crystal  system  theory  remark  result
H-covered Ru(0001) (θ = 1 ML, fcc sites)  C atom (in C6H12; bonded to H and 2 C, and to Ru of the surface; C-C 1.49 to 1.53 Å, C-surface Ru 2.17 Å) of reacted 3-hexyne (turned into C6H11 (with H from the slab, on H and Ru)), coverage 0.99 per nm²  RPBE ΔSCF on r2SCAN+rVV10 geometries  not checked against measurements; other products may be lower  core-level C 1s binding-energy shift (relative to C bonded to 2 C in gaseous hexyne, after adding the adsorbate-free surface's work function) -1.65 eV
α-cristobalite SiO$_{2}$(101) slab with single (Q3) silanols at a coverage of 4.9 nm⁻²  C atom (in C4H11HfO3; bonded to 3 H and C; one of 2 alike) of the adsorbed product of the step O-Hf(OEt)3* + H2O → O-Hf(OH)(OEt)2* + EtOH (earlier: Hf(OEt)4 monomer binds at O-H and loses OEt as EtOH), coverage 0.61 per nm²  r2SCAN ΔSCF on r2SCAN+rVV10 geometries  not checked against measurements; the product may have lower forms  core-level C 1s binding-energy shift (relative to C bonded to 3 H and C in gaseous Hf(OEt)4) -0.10 eV; initial-state part of the C 1s shift (relative to C bonded to 3 H and C in gaseous Hf(OEt)4) 0.46 eV; final-state (screening) part of the C 1s shift (relative to C bonded to 3 H and C in gaseous Hf(OEt)4) -0.56 eV
bare NiSi(010), in the setting Pnma, whose b is the shortest axis  C atom (in CH3; bonded to 3 H, and to Si of the surface) of reacted AlHMe2 (split into CH4Al (on Ni and Si) and CH3 (on Si)), coverage 0.89 per nm²  PBEsol ΔSCF on r2SCAN+rVV10 geometries  not checked against measurements; the thin slab distorts; the surface is metastable, as it has a lower form; other products may be lower  core-level C 1s binding-energy shift (relative to C bonded to 3 H and Al in gaseous AlHMe2, after adding the adsorbate-free surface's work function) -1.45 eV
Mo(110) surface with a 1/2 ML (2×1) oxygen overlayer in threefold sites  C atom (bonded to 3 H and C) of intact adsorbed EtSH, coverage 0.89 per nm²  RPBE ΔSCF on r2SCAN+rVV10 geometries  not checked against measurements; at best metastable, as a reacted form is lower; the hole is probably overscreened in this small cell  core-level C 1s binding-energy shift (relative to C bonded to 3 H and C in gaseous EtSH, after adding the adsorbate-free surface's work function) -0.50 eV
CoSi$_{2}$(111) (bare, Si-Co-Si termination)  C atom (in C8H21N2Si; bonded to N and 3 C; C-N 1.48 Å, C-C 1.52 to 1.53 Å) of reacted SiH2(NHtBu)2 (split into C8H21N2Si (on Co and Si) and H (on Co and Si)), coverage 0.91 per nm²  RPBE ΔSCF on r2SCAN+rVV10 geometries  not checked against measurements; other products may be lower; the hole is probably overscreened in this small cell; a charge-transfer final state, so the main line may lie higher  core-level C 1s binding-energy shift (relative to C bonded to N and 3 C in gaseous SiH2(NHtBu)2, after adding the adsorbate-free surface's work function) -0.08 eV
clean (0001)-oriented α-Al$_{2}$O$_{3}$ surface  C atom (in C9H24HfN3; bonded to 2 H, N and C; C-N 1.49 Å, C-C 1.52 Å; one of 2 alike) of the adsorbed product of the step Hf(NEtMe)4 → Hf(NEtMe)3* + NEtMe*, coverage 0.73 per nm²  PBEsol ΔSCF on r2SCAN+rVV10 geometries  not checked against measurements; the product may have lower forms  C 1s XPS peak shift in binding energy, referenced to C with bonds to 2 H, N and C in Hf(NEtMe)4 vapour -0.08 eV
clean (110) surface of tungsten  C atom (bonded to H and 2 C, and to 2 W of the surface) of intact adsorbed hexafluoroacetylacetone (enol), coverage 0.88 per nm²  RPBE ΔSCF on r2SCAN+rVV10 geometries  not checked against measurements  core-level C 1s binding-energy shift (relative to C bonded to H and 2 C in gaseous Hhfac, after adding the adsorbate-free surface's work function) -2.38 eV
hydrogen-passivated Si(100)-2×1 surface with a single H on every dimer atom  C atom (in C5H13O2Si; bonded to 3 H and O; one of 2 alike) of the adsorbed product of the step Si-H* + Si(nPr)(OMe)3 → Si-Si(nPr)(OMe)2* + MeOH, coverage 0.85 per nm²  HSE06 ΔSCF on r2SCAN+rVV10 geometries  not checked against measurements; the product may have lower forms  core-level C 1s binding-energy shift (relative to C bonded to 3 H and O in gaseous Si(nPr)(OMe)3) -1.39 eV
pristine RuAl (110) facet  C atom (in C5H16NSi2; bonded to 3 H and Si; one of 5 alike) of reacted SiMe3(NHSiMe3) (split into C5H16NSi2 (on Ru) and CH3 (on Ru)), coverage 1.00 per nm²  PBEsol ΔSCF on r2SCAN+rVV10 geometries  not checked against measurements; other products may be lower  core-level C 1s binding-energy shift (relative to C bonded to 3 H and Si in gaseous SiMe3(NHSiMe3), after adding the adsorbate-free surface's work function) -0.64 eV
clean (100) facet of the cubic polymorph of TaN (distorted structure)  C atom (bonded to 3 F and C; one of 2 alike) of intact adsorbed hexafluoroacetylacetone (enol), coverage 0.65 per nm²  RPBE ΔSCF on r2SCAN+rVV10 geometries  not checked against measurements; the thin slab distorts; the surface is metastable, as it has a lower form; the slab is probably too thin, so it may be 0.4 eV off  core-level C 1s binding-energy shift (relative to C bonded to 3 F and C in gaseous Hhfac, 1.34, 1.34, 1.34 and 1.52 Å from its heavy neighbours, after adding the adsorbate-free surface's work function) -3.51 eV
bare a-InGaZnO$_{4}$  C atom (bonded to 3 H and C) of intact adsorbed acetic acid, coverage 0.86 per nm²  r2SCAN ΔSCF on r2SCAN+rVV10 geometries  not checked against measurements; one small patch, and a learned potential made the glass; at best metastable, as a reacted form is lower  chemical shift ΔE$_{b}$ of the carbon 1s binding energy relative to carbon bonded to 3 hydrogen atoms and to carbon in AcOH vapour -0.46 eV; ΔBE_initial-state(C 1s) vs. C bonded to 3 H and C in AcOH(g) 0.65 eV; ΔBE_final-state(C 1s) vs. C bonded to 3 H and C in AcOH(g) -1.11 eV
(0001)-oriented β-Si$_{3}$N$_{4}$ with surface concentrations of 6.0 × 10¹⁴ NH$_{2}$/cm² and 6.0 × 10¹⁴ NH/cm²  C atom (in C7H9Ru; bonded to 3 H and C) of the adsorbed product of the step N-H* + Ru(EtCp)2 → N-Ru(EtCp)* + EtCpH, coverage 0.67 per nm²  HSE06 ΔSCF on r2SCAN+rVV10 geometries  not checked against measurements; the product may have lower forms  core-level C 1s binding-energy shift (relative to C bonded to 3 H and C in gaseous Ru(EtCp)2) -1.22 eV